Simulation summary

amorphous oxide of In and Ga in the atomic ratio 3:1, In atom (neighbours O at 2.11, 2.13, 2.16, 2.23 and 2.26 Å; nearest metal In at 3.24 Å; 2.22 Å from the defect) with the most spin in its sphere at an O vacancy (charge +1; the missing O was bonded to 4 In; nearest metals In at 2.2 Å, In at 2.3 Å, In at 2.3 Å, In at 2.4 Å and In at 3.6 Å) / r2SCAN (remark: not checked against measurements; a learned potential made the glass; it may ionize in a larger cell; this method's Ga and In couplings were 30 to 70% too small in two measured radicals; the isotropic part lacks core polarization; this form is never the stable one in HSE06) / isotropic ¹¹⁵In hyperfine coupling 959 MHz / principal ¹¹⁵In hyperfine value (smallest in size) 931 MHz / principal ¹¹⁵In hyperfine value (middle in size) 932 MHz / principal ¹¹⁵In hyperfine value (largest in size) 1015 MHz
amorphous In-Ga-Zn oxide (In:Ga:Zn = 2:3:1), In atom (neighbours O at 2.04, 2.12, 2.16 and 2.49 Å; nearest metal Ga at 3.09 Å; 1.72 Å from the defect) with the most spin in its sphere at an O vacancy (charge +1; the missing O was bonded to 2 In and 1 Ga; nearest metals In at 1.7 Å, Ga at 1.8 Å, In at 2.5 Å, Ga at 2.9 Å and Zn at 3.0 Å) / LAK on r²SCAN geometries (remark: not checked against measurements; a learned potential made the glass; the isotropic part lacks core polarization; this form is never the stable one in HSE06) / isotropic ¹¹⁵In hyperfine coupling 2060 MHz / principal ¹¹⁵In hyperfine value (smallest in size) 1992 MHz / principal ¹¹⁵In hyperfine value (middle in size) 1995 MHz / principal ¹¹⁵In hyperfine value (largest in size) 2193 MHz
amorphous In-Ga-Zn-O (In:Ga:Zn = 5:1:6), In atom (neighbours O at 1.98, 2.10, 2.10, 2.28 and 2.56 Å; nearest metal Ga at 3.08 Å; 2.72 Å from the defect) at an O vacancy holding one H (charge 0; as H on metal; the missing O was bonded to 3 In and 1 Ga; nearest metals In at 2.2 Å, Ga at 2.5 Å, In at 2.7 Å, In at 2.9 Å and Zn at 3.4 Å) / HSE06 on r²SCAN geometries (remark: not checked against measurements; a learned potential made the glass; it may ionize in a larger cell; this method's Ga and In couplings were 30 to 70% too small in two measured radicals; the isotropic part lacks core polarization; this form is never the stable one in HSE06) / isotropic ¹¹⁵In hyperfine coupling 80.5 MHz / principal ¹¹⁵In hyperfine value (smallest in size) 78.8 MHz / principal ¹¹⁵In hyperfine value (middle in size) 79.5 MHz / principal ¹¹⁵In hyperfine value (largest in size) 83.1 MHz
amorphous oxide of In and Ga in the atomic ratio 1:1, In atom (neighbours O at 2.05, 2.07, 2.08, 2.21 and 2.23 Å; nearest metal In at 2.94 Å; 4.87 Å from the defect) at an O vacancy holding two H (charge +1; as H2; the missing O was bonded to 1 In and 2 Ga; nearest metals Ga at 1.8 Å, In at 2.1 Å, Ga at 3.0 Å, Ga at 3.0 Å and Ga at 3.2 Å) / r2SCAN (remark: not checked against measurements; a learned potential made the glass; it may ionize in a larger cell; this method's Ga and In couplings were 30 to 70% too small in two measured radicals; the isotropic part lacks core polarization; this form is never the stable one in HSE06) / isotropic ¹¹⁵In hyperfine coupling 182 MHz / principal ¹¹⁵In hyperfine value (smallest in size) 179 MHz / principal ¹¹⁵In hyperfine value (middle in size) 180 MHz / principal ¹¹⁵In hyperfine value (largest in size) 187 MHz
amorphous oxide of In and Zn in the atomic ratio 2:1, In atom (neighbours O at 2.06, 2.08, 2.10, 2.19 and 2.23 Å; nearest metal Zn at 3.20 Å; 4.65 Å from the defect) at an O vacancy (charge +1; the missing O was bonded to 1 In and 3 Zn; nearest metals Zn at 1.9 Å, Zn at 2.4 Å, In at 2.4 Å, Zn at 2.5 Å and In at 3.3 Å) / HSE06 on r²SCAN geometries (remark: not checked against measurements; a learned potential made the glass; this method's Ga and In couplings were 30 to 70% too small in two measured radicals; the isotropic part lacks core polarization; this form is never the stable one in HSE06) / isotropic ¹¹⁵In hyperfine coupling -28.7 MHz / principal ¹¹⁵In hyperfine value (smallest in size) -28.3 MHz / principal ¹¹⁵In hyperfine value (middle in size) -28.6 MHz / principal ¹¹⁵In hyperfine value (largest in size) -29.2 MHz
a-InGaZnO4 (low density, 5.24 g/cc), In atom (neighbours O at 2.13, 2.18, 2.18, 2.23, 2.25 and 2.31 Å; nearest metal Zn at 3.17 Å; 3.55 Å from the defect) at interstitial H (charge 0; as H on metal; nearest metals Zn at 1.8 Å, In at 2.4 Å, Zn at 2.6 Å, In at 2.7 Å and Zn at 2.8 Å) / HSE06 on r²SCAN geometries (remark: a learned potential made the glass; the structure isn't a minimum in HSE06; this method's Ga and In couplings were 30 to 70% too small in two measured radicals; the isotropic part lacks core polarization; this form is never the stable one in HSE06) / isotropic ¹¹⁵In hyperfine coupling -35.0 MHz / principal ¹¹⁵In hyperfine value (smallest in size) -34.3 MHz / principal ¹¹⁵In hyperfine value (middle in size) -35.0 MHz / principal ¹¹⁵In hyperfine value (largest in size) -35.7 MHz
amorphous In-Ga-Zn-O (In:Ga:Zn = 1:2:1), In atom (neighbours O at 2.09, 2.09, 2.11, 2.19 and 2.24 Å; nearest metal Zn at 3.09 Å; 2.74 Å from the defect) at interstitial H (charge 0; as unbonded H; nearest metals Zn at 2.3 Å, Ga at 2.5 Å, Zn at 2.7 Å, Ga at 2.7 Å and In at 2.7 Å) / LAK on r²SCAN geometries (remark: a learned potential made the glass; the isotropic part lacks core polarization; this form is never the stable one in HSE06) / isotropic ¹¹⁵In hyperfine coupling -71.4 MHz / principal ¹¹⁵In hyperfine value (smallest in size) -69.7 MHz / principal ¹¹⁵In hyperfine value (middle in size) -71.6 MHz / principal ¹¹⁵In hyperfine value (largest in size) -72.8 MHz
amorphous oxide of In and Ga in the atomic ratio 1:2, In atom (neighbours O at 2.06, 2.10, 2.14, 2.15 and 2.16 Å; nearest metal Ga at 3.13 Å; 3.86 Å from the defect) at an O vacancy (charge +1; the missing O was bonded to 1 In and 2 Ga; nearest metals In at 2.1 Å, Ga at 2.3 Å, Ga at 2.4 Å, In at 3.1 Å and Ga at 3.5 Å) / HSE06 on r²SCAN geometries (remark: not checked against measurements; a learned potential made the glass; this method's Ga and In couplings were 30 to 70% too small in two measured radicals; the isotropic part lacks core polarization; this form is never the stable one in HSE06) / isotropic ¹¹⁵In hyperfine coupling 64.5 MHz / principal ¹¹⁵In hyperfine value (smallest in size) 63.8 MHz / principal ¹¹⁵In hyperfine value (middle in size) 64.2 MHz / principal ¹¹⁵In hyperfine value (largest in size) 65.6 MHz
amorphous In-Ga-Zn-O (In:Ga:Zn = 3:1:1), In atom (neighbours O at 2.01, 2.04, 2.12, 2.23 and 2.31 Å; nearest metal In at 3.27 Å; 2.28 Å from the defect) at an O vacancy (charge +1; the missing O was bonded to 3 In; nearest metals In at 2.0 Å, In at 2.1 Å, In at 2.3 Å, In at 3.3 Å and Ga at 3.6 Å) / HSE06 on r²SCAN geometries (remark: not checked against measurements; a learned potential made the glass; it may ionize in a larger cell; this method's Ga and In couplings were 30 to 70% too small in two measured radicals; the isotropic part lacks core polarization; this form is never the stable one in HSE06) / isotropic ¹¹⁵In hyperfine coupling 175 MHz / principal ¹¹⁵In hyperfine value (smallest in size) 169 MHz / principal ¹¹⁵In hyperfine value (middle in size) 170 MHz / principal ¹¹⁵In hyperfine value (largest in size) 186 MHz
amorphous In-Ga-Zn-O (In:Ga:Zn = 2:1:2), In atom (neighbours O at 2.07, 2.12, 2.13, 2.15 and 2.21 Å; nearest metal Ga at 3.16 Å; 6.45 Å from the defect) at an O vacancy holding one H (charge 0; as H on metal; the missing O was bonded to 1 In, 1 Ga and 1 Zn; nearest metals Ga at 1.8 Å, Zn at 1.9 Å, In at 2.7 Å, Zn at 3.0 Å and Zn at 3.3 Å) / r2SCAN (remark: not checked against measurements; a learned potential made the glass; it may ionize in a larger cell; this method's Ga and In couplings were 30 to 70% too small in two measured radicals; the isotropic part lacks core polarization; this form is never the stable one in HSE06) / isotropic ¹¹⁵In hyperfine coupling 165 MHz / principal ¹¹⁵In hyperfine value (smallest in size) 161 MHz / principal ¹¹⁵In hyperfine value (middle in size) 161 MHz / principal ¹¹⁵In hyperfine value (largest in size) 174 MHz
amorphous In-Ga-Zn-O (In:Ga:Zn = 3:1:2), In atom (neighbours O at 2.07, 2.14, 2.28 and 2.29 Å; nearest metal In at 2.98 Å; 1.96 Å from the defect) with the most spin in its sphere at an O vacancy (charge +1; the missing O was bonded to 3 In and 1 Ga; nearest metals In at 2.0 Å, In at 2.2 Å, In at 2.3 Å, Ga at 2.9 Å and Zn at 3.2 Å) / HSE06 on r²SCAN geometries (remark: not checked against measurements; a learned potential made the glass; this method's Ga and In couplings were 30 to 70% too small in two measured radicals; the isotropic part lacks core polarization; this form is never the stable one in HSE06) / isotropic ¹¹⁵In hyperfine coupling 2720 MHz / principal ¹¹⁵In hyperfine value (smallest in size) 2647 MHz / principal ¹¹⁵In hyperfine value (middle in size) 2651 MHz / principal ¹¹⁵In hyperfine value (largest in size) 2862 MHz
amorphous In-Ga-Zn-O (In:Ga:Zn = 2:1:1), In atom (neighbours O at 2.11, 2.12, 2.14 and 2.16 Å; nearest metal Zn at 2.84 Å; 1.92 Å from the defect) with the most spin in its sphere at an O vacancy (charge +1; the missing O was bonded to 3 In and 1 Zn; nearest metals In at 1.9 Å, Zn at 2.2 Å, In at 2.3 Å, In at 2.4 Å and Ga at 3.3 Å) / HSE06 on r²SCAN geometries (remark: not checked against measurements; a learned potential made the glass; this method's Ga and In couplings were 30 to 70% too small in two measured radicals; the isotropic part lacks core polarization; this form is never the stable one in HSE06) / isotropic ¹¹⁵In hyperfine coupling 2988 MHz / principal ¹¹⁵In hyperfine value (smallest in size) 2905 MHz / principal ¹¹⁵In hyperfine value (middle in size) 2912 MHz / principal ¹¹⁵In hyperfine value (largest in size) 3147 MHz